Calculated properties

At the DFT (PBE) level, InGaAl6B4As12 (space group P1, no. 1) shows a hole mass (harmonic mean over directions) of 0.167 m_e and an energy of mixing from GaAl3B2As6 and InAl3B2As6 in the Cm structure of 1.126 meV/atom.